Calculated properties

[r²SCAN+rVV10] Cd3 Hg2 S4 Te1 (space group I-4m2, #119), neutral Cd-site vacancy, Cd-rich chemical potentials: energy of formation = 2.76 eV
[r2SCAN] Al1 N3 Y2 (space group Pnma, #62), neutral N-site vacancy, N-rich chemical potentials: energy of formation = 2.87 eV
[r2SCAN] Fe1 Ir2 (space group Immm, #71), neutral Fe-site vacancy, Fe-rich chemical potentials: energy of formation = 2.09 eV
[r2SCAN] Hf1 Mo1 Na2 O6 (space group P21/c, #14), neutral O-site vacancy, O-rich chemical potentials: energy of formation = 3.82 eV
[r2SCAN] ScGa(BO3)2 (space group R-3), neutral O vacancy, O-rich: energy of formation = 6.45 eV
[r2SCAN] AgTaO3 (space group R-3c), neutral O vacancy, O-rich: energy of formation = 4.90 eV
[r2SCAN] B2 Os1 Y1 (space group Pnma, #62), neutral Y-site vacancy, Y-rich chemical potentials: energy of formation = 4.34 eV
[r2SCAN] perovskite LaNiO3 (space group R-3c, #167), neutral O-site vacancy, O-rich chemical potentials: energy of formation = 2.38 eV
[r2SCAN] Hf2 K1 N3 (space group P-3m1, #164), neutral N-site vacancy, N-rich chemical potentials: energy of formation = 4.30 eV
[r2SCAN] B1 Mg2 Pd6 (space group P63mc, #186), neutral Mg-site vacancy, Mg-rich chemical potentials: energy of formation = 3.18 eV
[r²SCAN+rVV10] Bi1 K1 Te2 (space group R-3m, #166), neutral Te-site vacancy, Te-rich chemical potentials: energy of formation = 2.35 eV
[r²SCAN+U] Fe1 O6 Sr2 Ti1 (space group R-3m, #166), neutral O-site vacancy, O-rich chemical potentials: energy of formation = 0.66 eV
[r²SCAN+U] La2CoHfO6 (space group P21/c), neutral O vacancy, O-rich: energy of formation = 6.58 eV
[r2SCAN] Co5Al3Ge2 (space group R-3m), neutral Co vacancy, Co-rich: energy of formation = 0.59 eV
[r²SCAN+rVV10] Ag1 In1 Te3 Zn1 (space group Cm, #8), neutral Ag-site vacancy, Ag-rich chemical potentials: energy of formation = 0.28 eV
[r2SCAN] O6 Te1 Zr2 (space group P21/c, #14), neutral O-site vacancy, O-rich chemical potentials: energy of formation = 2.86 eV
[r2SCAN] As1 Br2 La8 Lu1 S8 Sb1 Sc7 Se12 (space group P1, #1), neutral Sc-site vacancy, Sc-rich chemical potentials: energy of formation = 3.99 eV
[r²SCAN+rVV10] Ag4 Li1 S10 Tl5 (space group I-4, #82), neutral Ag-site vacancy, Ag-rich chemical potentials: energy of formation = 1.07 eV
[HSE06] As2 O5 Ti1 (space group P21/c, #14), neutral O-site vacancy, O-rich chemical potentials: energy of formation = 2.91 eV
[r²SCAN+rVV10] Ag1 Sc1 Te2 (space group P3m1, #156), neutral Ag-site vacancy, Ag-rich chemical potentials: energy of formation = -0.19 eV
[r2SCAN] As1 Nb1 Ru1 (space group Pnma, #62), neutral Nb-site vacancy, Nb-rich chemical potentials: energy of formation = 1.91 eV
[r2SCAN] Mo5 N15 Ti11 (space group I4mm, #107), neutral N-site vacancy, N-rich chemical potentials: energy of formation = 1.85 eV
[r2SCAN] O20 Sn3 Ta7 (space group Cc, #9), neutral O-site vacancy, O-rich chemical potentials: energy of formation = 5.03 eV
[r²SCAN+U] Mn1 Ni9 O10 (space group C2/m, #12), neutral Ni-site vacancy, Ni-rich chemical potentials: energy of formation = 1.51 eV